First-principles data

formula & symmetry & theory & E$_{form}$ [eV per atom] \\
\hline
BiCrO$_{4}$F & C2/m & r²SCAN+U & -1.80 \\